| Formula | Symmetry | System | Functional | Remark | Result | experiment |
|---|---|---|---|---|---|---|
| ScMn₆Ge₆ | P6/mmm, No. 191 | double counting: fixed, kelvin: 600 | r2SCAN+DMFT at 600 K with a fixed double counting, paramagnetic | - | PM-state E_gap (DMFT) 0.0 eV | - |
| MgHfB4 | Immm | - | DFT-r2SCAN | - | volume 10 A^3/atom | - |
| (0001)-oriented KPrSe₂ surface | R3̄m, No. 166 | - | r2SCAN+rVV10 | - | surface energy σ 0.6 J/m^2 | - |
| ScCoRu | P4122 | - | DFT-r2SCAN | - | crystal density 7.58 g/cm3; energy relative to competing phases 15 meV per atom; atomization energy per atom 5.37 eV atom⁻¹; DOS at E_F 0.84 per eV per atom | - |
| CsHf₂B₆ | Pbcm, No. 57 | - | DFT-r2SCAN | - | formation energy per atom -0.6 eV atom⁻¹ | - |
| Hf₂Zn₂GeSi | C2/m, No. 12 | - | DFT-r2SCAN | - | H adsorption energy (r2SCAN) -0.50 eV | - |
| Ag₂CdSnSeS₃ | Cm, No. 8 | - | HSE06 with spin-orbit coupling | - | E_g,dir − E_g (HSE06+SOC) 0.00 eV; spin–orbit lowering of the HSE06 gap E_g 0.01 eV | - |
| Ca₇BeMn₈Te₈O₄₈ | P1, No. 1 | - | r2SCAN+U | - | crystal density 4.73 g/cm3; energy relative to competing phases 28 meV per atom | - |
| AgF | P63/mmc | - | DFT-HSE06 | - | calculated minimum direct band gap 2.11 eV | AgF (Fm-3m): smallest direct gap 4.63 eV (single crystal, direct transition at zone centre) |
| (101̄1)-oriented Ti₂AlC MAX phase surface | - | - | DFT-r2SCAN | - | surface energy σ 2.3 J/m^2 | - |
| FeSb₈(BF₄)₇F₃₆ | Cm, No. 8 | - | r2SCAN+rVV10 | the magnetic order is undecided | net magnetization 0.1 μ_B/atom | - |
| Mg3Si4H4Br6 | P-3m1 | - | DFT-HSE06 | - | calculated VBM–CBM gap 2.9 eV | - |
| Cs₂GaTaSe₃S₂ | C2, No. 5 | - | r2SCAN+rVV10 | - | net magnetization 0.0 μ_B/atom | - |
| AgBi₂O₆ | P4₂/mnm, No. 136 | - | DFT-PBEsol | the magnetic order is undecided | net magnetization 0.1 μ_B/atom | - |
| (0001)-oriented Ir₂Si surface | P3̄m1, No. 164 | - | r2SCAN+rVV10 | - | surface energy σ 1.7 J/m^2 | - |
| Ti₂GaSnC | R3m, No. 160 | - | DFT-r2SCAN | - | G 82 GPa; Young's modulus E 201 GPa | - |
| Sc3Hf3Pd2Al4 | F-43m | interstitial N | DFT-r2SCAN | - | binding energy of an extra nitrogen atom to the host lattice 4.55 eV; change in cell volume induced by one extra nitrogen atom -0.1 Å³; ΔM_tot of the cell on adding one N atom -1.37 μ_B | - |
| Au2GeP3 | P2/c | - | DFT-r2SCAN | - | formation energy per atom -0.1 eV atom⁻¹ | - |
| delafossite AgScO₂ | - | - | DFT-HSE06 | - | formation energy per atom -2.4 eV atom⁻¹ | - |
| hafnium molybdate | P6₃/m, No. 176 | - | DFT-r2SCAN | - | crystal density 3.70 g/cm3; energy relative to competing phases 30 meV per atom; atomization energy per atom 6.19 eV atom⁻¹ | - |
| Zr16Te31 | P3m1 | - | DFT-r2SCAN | - | net magnetization 0.0 μ_B/atom | - |
| HfCo₃ | Cmcm, No. 63 | - | DFT-r2SCAN | - | maximum magnetic moment on an individual atom 1.52 μ_B; μ_0M 0.73 T; spin polarization ratio at the Fermi energy (absolute value) 61 %; min(E_non-FM) − E_FM 15 meV per magnetic atom | HfCo3 (C15, Fd-3m): saturation moment per atom 0.09 μB |
| ZnAl2Te4 | P-421m | - | DFT-HSE06 | - | formation energy per atom -0.6 eV atom⁻¹ | - |
| Zn₂Pt₂W₃MoS₁₆ | Cmm2, No. 35 | - | r2SCAN+rVV10 | - | G 9 GPa; Young's modulus E 22 GPa | - |